Crystal, Space group, Method, Wavenumber of the lowest-lying optical phonon at the Brillouin zone centre (negative if imaginary) [cm⁻¹]
Co8Cr, "I4/mmm, no. 139", PET-OMat-S (machine-learned potential), 169.3